| crystal | system | theory | remark | result |
|---|---|---|---|---|
| reaction CH2CHCHCH* + O* → CH2CHCCH* + OH* on the Ru(10-15) surface | - | harmonic transition-state theory on optB88-vdW//rev-vdW-DF2 | the same calculation in rev-vdW-DF2 missed its lab check on barriers | log10 of the forward reaction rate per site in s⁻¹ at unit coverages and 200 °C -2.1; log10 of the forward reaction rate per site in s⁻¹ at unit coverages and 300 °C 0.5; log10 of the forward reaction rate per site in s⁻¹ at unit coverages and 400 °C 2.4; log10 of the reverse rate constant in s⁻¹ at 300 °C, per site at unit coverages -0.6 |
| reaction MoH2Cp2* → MoHCp2* + H* on Mo(110) precovered with 1.1 (Cp) per nm² | A = 1.75 nm² | harmonic transition-state theory on RPBE//rev-vdW-DF2 | it may split as it lands; the barrier may be far too high, as the path may not begin at the reactant's lowest pose; only an estimate, as no saddle converged; may be too fast, as any rise to the separated fragments isn't counted | log10(kf/s⁻¹) at 200 °C 11.6; log10(kf/s⁻¹) at 300 °C 12.0; log10(kf/s⁻¹) at 400 °C 12.3 |
| reaction RhO(cod)* → Rh(cod)* + O* on Rh(211) | cod: 1,5-cyclooctadiene | harmonic transition-state theory on RPBE//rev-vdW-DF2 | - | log10(kf/s⁻¹) at 200 °C 11.0; log10(kf/s⁻¹) at 300 °C 11.3; log10(kf/s⁻¹) at 400 °C 11.6; log10 of the reverse rate constant in s⁻¹ at 300 °C, per site at unit coverages 5.5 |